Computed values

Q: What does r2SCAN give for La₂Al₂Sn₃ (C2/m)?
A: The mass per unit volume is 5.82 g/cc, the energy relative to the most stable decomposition products is 49 meV/atom, the E_coh per atom is 4.10 eV atom⁻¹ and the DOS at the Fermi level is 0.56 per eV per atom.

Task: estimate the r2SCAN result for Hf₂TiN₂ (R3̄m).
Answer: mass per unit volume 11.08 g/cc, energy relative to the most stable decomposition products 76 meV/atom, E_coh per atom 6.96 eV atom⁻¹ and DOS at the Fermi level 0.324 per eV per atom

Task: estimate the r2SCAN result for Li2BeSiO4 (Pc).
Answer: mass per unit volume 2.72 g/cc, energy relative to the most stable decomposition products -36 meV/atom and E_coh per atom 5.70 eV atom⁻¹
Experimentally, it has a density of 2.69 g/cm³ (liberite).

Q: What does r2SCAN give for Fe₄Ni₃ (I4/mmm)?
A: The mass per unit volume is 8.41 g/cc, the energy relative to the most stable decomposition products is 11 meV/atom, the E_coh per atom is 4.74 eV atom⁻¹ and the DOS at the Fermi level is 0.63 per eV per atom.

Task: estimate the r2SCAN result for W3Sn (Pm-3n).
Answer: mass per unit volume 16.68 g/cc, energy relative to the most stable decomposition products 389 meV/atom, E_coh per atom 6.40 eV atom⁻¹ and DOS at the Fermi level 0.49 per eV per atom

Q: What does r2SCAN+rVV10 give for MnFeAl4 (P4/mmm)?
A: The mass per unit volume is 4.58 g/cc, the energy relative to the most stable decomposition products is 36 meV/atom, the E_coh per atom is 4.13 eV atom⁻¹ and the DOS at the Fermi level is 0.21 per eV per atom.

Task: estimate the r2SCAN result for Mn2CoB2 (Cmmm).
Answer: mass per unit volume 6.89 g/cc, energy relative to the most stable decomposition products 39 meV/atom, E_coh per atom 5.09 eV atom⁻¹ and DOS at the Fermi level 0.34 per eV per atom

Task: estimate the r2SCAN+rVV10 result for SrPd (Pm3̄m).
Answer: mass per unit volume 6.47 g/cc, E_coh per atom 3.70 eV atom⁻¹ and DOS at the Fermi level 0.313 per eV per atom

Task: estimate the r2SCAN result for Ho₃IrB₇ (Cmcm).
Answer: mass per unit volume 10.00 g/cc, energy relative to the most stable decomposition products 35 meV/atom and DOS at the Fermi level 0.20 per eV per atom

Task: estimate the r2SCAN result for Sr₉Cu₂Zn₄O₁₄ (C2/m).
Answer: mass per unit volume 5.21 g/cc, energy relative to the most stable decomposition products 2 meV/atom and E_coh per atom 4.77 eV atom⁻¹

Task: estimate the r2SCAN result for Ba₃Sn₅ (Cmcm).
Answer: mass per unit volume 5.86 g/cc, energy relative to the most stable decomposition products 11 meV/atom, E_coh per atom 3.52 eV atom⁻¹ and DOS at the Fermi level 0.46 per eV per atom

Q: What does r2SCAN+rVV10 give for α-NaVO₃?
A: The mass per unit volume is 3.01 g/cc, the energy relative to the most stable decomposition products is -38 meV/atom and the E_coh per atom is 5.44 eV atom⁻¹.
Experimentally, it has a density of 2.91 g/cm³ (α, monoclinic, single crystal, directly measured).